At the RPBE level, Sn diffusion along the coincidence-site-lattice interface between Ru(0001) and Ti-terminated TiN(111) (16:13 heterointerface supercell, azimuthal angle 13.9°, misfit strain of 0.3% and 0.3% accommodated in TiN) (remark: the same calculation in r2SCAN missed its lab check; an idealized interface) shows an energy of the substitutional Sn above the most stable state of Sn there of 0.00 eV and an energy of the pair of substitutional Sn and a vacancy on Ru sites above the most stable state of Sn there of 1.26 eV.

According to r²SCAN, Sn diffusion along the Σ3 (112)[1-10] symmetric tilt grain boundary in fcc Rh (remark: this method missed its lab check) has an energy of the substitutional Sn above the most stable state of Sn there of 0.00 eV, an energy of the pair of substitutional Sn and a vacancy on Rh sites above the most stable state of Sn there of 1.05 eV and an energy of the Sn interstitial or interstitialcy above the most stable state of Sn there of 2.60 eV.

At the RPBE level, interfacial diffusion of Sn at the Rh(111)/α-Al2O3(0001) coincidence interface with Al termination (3:1 heterointerface supercell, azimuthal angle 30°, misfit strain of -2.2% and -2.2% accommodated in Al2O3) (remark: the same calculation in r2SCAN missed its lab check; an idealized interface; the cell's two interfaces act on each other across the thin layer) shows an energy of the substitutional Sn above the most stable state of Sn there of 0.00 eV.